1. α-cristobalite SiO2(101) slab terminated by 4.9 single Si–OH groups per nm² of surface, etch step (*CH2)2(*O)SiF + HF(g) + NH3(g) → (*CH2)2SiF2 + *OH + NH3(g) (HF breaking the Si-O back bond, with NH3 as the proton's relay; CH2 in place of two of the site's O neighbours), computational cell spanning 1.63 nm² in the surface plane: r2SCAN+rVV10 change in supercell dipole along the outward surface normal, from the pre-reaction surface to the post-reaction surface free of gaseous products 0.02 e Å
2. an extra K atom in amorphous Cu50Zr50, relaxed from the largest voids, mean over sites: RPBE on r2SCAN geometries (remark: the same calculation in r2SCAN missed its lab check; a learned potential made the glass; single hops understate the barrier to diffusion) minimum migration energy for one hop 0.83 eV
3. near-interface Si dangling bond with two O and one Si back-bonds at SiO2 on Si(110), 1.4 Å into the amorphous SiO2 from interface 1, total charge 0, reaction: among the atoms of Si• + H2S, a step that breaks S-H and forms Si-H: LC-ωPBE (remark: one path at one site in one model; a more direct path may be much lower; not checked against measurements) relative energy of the transition state (zero: separated neutral dangling bond and H2S gas molecule) 1.06 eV
4. beta-Si3N4, hydrogen interstitial next to aluminum replacing silicon, μ_tot(q = 0) = 0 μB, μ_tot(q = -1) = 1 μB, q = 0 in a metastable atomic configuration: DD-r2SCAN (remark: a lower electronic state was found; one charge is never the lowest (negative U); such values missed their lab check) vertical excitation energy from the defect level to the CBM, initial charge state -1 6.72 eV, vertical photoluminescence energy for hole capture at charge -1 0.23 eV
5. Mn substituting for Al at the Σ9 (221)[1-10] symmetric tilt grain boundary in CsCl-type RuAl, 3.75 solute atoms per nm²: LDA + Landauer transport (remark: the same calculation in r2SCAN missed its lab check on pure metals' clean boundaries; the solute hardly binds there; the solute's site lies off the boundary plane; what a magnetic solute adds depends strongly on the functional; may not be converged) RA of the spin-up channel alone 2.50 fΩ m², RA of the spin-down channel alone 2.03 fΩ m²
6. AlRh (space group Pm-3m), vacancy-mediated iron diffusion, substitutional on the Al site, paired with V_Al: r2SCAN meta-GGA iron Bader net charge in the minimum-energy state 0.69 e, Fe magnetic moment in the lowest-energy configuration 3.30 μ_B, defect-induced volume change upon relaxation, lowest-energy state -5.9 Å^3, shortest Fe-Rh distance in the lowest-energy state 2.58 Å, shortest Fe-Al distance in the lowest-energy state 2.95 Å
7. Al on Zr's site near the interface of amorphous ZrO2 on amorphous Al2O3, 1.3 Å into the amorphous ZrO2 from interface 1, at a site bonded to 7 O: HSE06 hybrid DFT (remark: one site in one model; this method missed its lab check) isotropic O-17 hyperfine coupling constant of the atom with the largest spin density, charge state 0 -106.0 MHz
8. corundum (Al2O3), zirconium replacing aluminum next to magnesium replacing aluminum, q = 0: r2SCAN meta-GGA (remark: such values missed their lab check, which had only other elements) initial-state Al 2p core-level binding energy shift relative to the pristine crystal for an atom 2.7 Å from the defect center -0.12 eV, initial-state Al 2p core-level binding energy shift relative to the pristine crystal for an atom 2.9 Å from the defect center 0.08 eV, initial-state Al 2p BE shift vs. pristine bulk (one atom at 3.6 Å from the defect center, lower-valued of 2 distinct environments there) -0.16 eV, initial-state chemical shift of the aluminum 2p binding energy, referenced to the perfect lattice, for the atom with the higher value of 2 distinct kinds lying 3.6 Å from the centre of the defect -0.10 eV, initial-state Al 2p core-level binding energy shift relative to the pristine crystal for an atom 4.5 Å from the defect center -0.21 eV
9. hydroxylated β-Ga2O3(010), with 5.8 terminal OH and 5.8 bridging OH per nm², reaction O-H* + ZnEt2 → O-ZnEt* + C2H6 (first ligand exchange), 1.37 nm² cell: HSE06-D3(BJ)//r2SCAN+rVV10 (remark: not checked against measurements) reactant Ead (negative for exothermic adsorption) -0.92 eV, reaction energy with reactants and products at infinite separation -2.10 eV, energy of reaction ΔEr at the most favourable site studied (reactants and products both separated) -2.17 eV, reaction energy from isolated reactants to adsorbed products (before desorption) -2.42 eV, E_des of the gas-phase product 0.32 eV
10. a free-standing (112) film of 8 cation layers cut from tetragonal (P42/nmc) Hf0.5Zr0.5O2, indexed on a 3.6 × 3.6 × 5.2 Å cell, Hf and Zr in alternate planes, with 1 HCl taken up on each face per 37 Å² cell: r2SCAN on r2SCAN+rVV10 geometries (remark: not checked against measurements) bulk energy of the parent phase with respect to monoclinic P21/c bulk 114.1 meV per cation
11. amorphous phase of Mo48Si12O40, rapidly cooled from the liquid state: DFT (PBEsol) (remark: its elements have begun to separate, so it may depend on the cell's size; a learned potential made the glass) typical distance from Si to the nearest atom of the same element 3.02 Å, typical Si-to-nearest-O distance 1.66 Å, typical Si-to-nearest-Mo distance 2.65 Å, typical distance from O to the nearest atom of the same element 2.55 Å, typical O-to-nearest-Mo distance 2.07 Å, typical distance from Mo to the nearest atom of the same element 2.52 Å
12. RuSi (space group Pm-3m), Sn in solid solution, rich limits from the elemental reference phases or the onset of spontaneous vacancy formation, neglecting secondary compound phases: PBEsol on r2SCAN geometries (remark: not checked against measurements) equilibrium Ea for interstitial diffusion from the ground-state site, Ru-rich 9.83 eV, equilibrium Ea for interstitial diffusion from the ground-state site, Si-rich 8.91 eV
13. Al2Au (space group Fm-3m), vacancy-mediated indium diffusion, substitutional on the Al site, paired with V_Al: optB86b-vdW on r2SCAN geometries (remark: not checked against measurements; activation energies built on it missed their lab check) barrier to long-range 3D migration 0.90 eV, highest saddle-point energy for solute jumps, relative to the most stable solute–vacancy pair 0.64 eV
14. fluorine adatom on the (110) face of CoSi2 with both cobalt and silicon in the terminating layer: rev-vdW-DF2 (remark: this method missed its lab check) energy of adsorption (negative = exothermic) -5.08 eV, formation energy referenced to gas-phase HF and H2 -1.18 eV
15. AlAs (space group F-43m), stretched along [211], otherwise unconstrained: r2SCAN meta-GGA (remark: this method missed its lab check) ideal tensile strength σ_ideal at the first Cauchy stress maximum 15.7 GPa, σ_ideal/E 0.133
16. atomic O adsorbed on Rh(111) precovered with 9.9 F per nm², 1.01 nm² cell: rev-vdW-DF2 shortest interfacial O–Rh bond, adsorbate O to surface Rh 1.94 Å
17. amorphous In-Ga-Zn oxide (In:Ga:Zn = 3:2:1), In atom (bonded to 5 O; to 6 O without the defect; 3.97 Å from the defect) at an O vacancy holding one H (charge +1; as H on metal; the missing O was bonded to 1 In, 1 Ga and 2 Zn; nearest metals In at 2.0 Å, Zn at 2.1 Å, Zn at 2.3 Å, Ga at 2.5 Å and In at 3.6 Å): r2SCAN meta-GGA (remark: such values missed their lab check, which had only other elements; a learned potential made the glass; includes a lasting rearrangement of the glass; the sign means little, as η is near 1) ¹¹⁵In nuclear quadrupole coupling constant (C_Q) 98 MHz, EFG asymmetry parameter η 0.99
18. bixbyite Y2O3, antimony replacing yttrium, 6-coordinate Y site, mean Y–O bond length 2.28 Å, spin-only moments 0 μB (charge +2) and 1 μB (charge +1): DD-r2SCAN (remark: one charge is never the lowest (negative U); such barriers missed their lab check, and real ones can be far lower) nonradiative electron capture barrier in the Marcus approximation, charge state +2 before capture 0.05 eV
19. the reaction CH3CH(CH3)OH* → CH3CH(CH2)OH* + H* on Ru(0001) precovered with 1.9 (Cp) per nm², 1.59 nm² cell: optB88-vdW//rev-vdW-DF2 (remark: the same calculation in rev-vdW-DF2 missed its lab check on clean surfaces' barriers) Ea from the adsorbed reactant 0.83 eV
20. Ni3Si (space group Pm-3m), copper hopping between interstitial positions: optB86b-vdW on r2SCAN geometries (remark: not checked against measurements) barrier to migration parallel to the (100) plane 0.38 eV, barrier to long-range 3D migration 1.23 eV, highest saddle-point energy along the Cu diffusion path relative to bulk Cu 4.05 eV, energy of the true interstitial relative to the lowest-energy configuration, in which it occupies a host site 0.26 eV, activation energy for migration as a true interstitial, with no stop on a host atom's site 1.03 eV
21. GaN, cadmium replacing gallium next to boron replacing gallium, charge -1, atom: B with 4 N at 1.57 to 1.71 Å, part of the defect: PBEsol ΔSCF on r2SCAN geometries (remark: such values missed their lab check, which had only other elements) ΔEB(B 1s) relative to B_Ga (q = 0) -0.53 eV
22. vacant W site on the (103) surface of C11b-phase WSi2 with mixed Si/W termination, ideal bulk termination: RPBE (remark: not checked against measurements; uses lower magnetic states in which it wasn't relaxed; this ideal face wouldn't be stable in equilibrium; may not be converged with the cell's size) effective formation energy at 300 °C relative to the stoichiometric bulk crystal -0.79 eV
23. a single Ti adatom on Si(111), with one F on each top Si atom: HSE06+D3(BJ)//r2SCAN+rVV10 (remark: the same calculation in r2SCAN+rVV10 missed its lab check on metal adatoms; the adatom is metastable, as it's lower once it enters or rearranges the surface; the program warned about an electronic state; an idealized termination) adatom adsorption energy, E_ads = E(slab+atom) − E(slab) − E(atom) -2.746 eV
24. gaseous Ga(C5Me5), name: (pentamethylcyclopentadienyl)gallium: binary-encounter-Bethe (BEB) theory on G0W0 levels//ωB97X-D3(BJ) (remark: not checked against measurements) Maxwellian electron-impact ionization rate coefficient at Te = 2 eV 1.6e-15 m³/s, Maxwellian electron-impact ionization rate coefficient at Te = 3 eV 9.4e-15 m³/s, Maxwellian electron-impact ionization rate coefficient at Te = 5 eV 5e-14 m³/s, Maxwellian electron-impact ionization rate coefficient at Te = 10 eV 2.3e-13 m³/s